Calculated properties

r²SCAN+D3(BJ) run on CaSn2O3 in Pnma, sheet, layer number N = 1 finished: ionization energy = 5.11 eV